formula; space group; theory; formation energy per atom [eV atom⁻¹]
LaAcCs₂S₄; P2/m; PET-MAD-S 1.6 (machine-learned potential); -2.22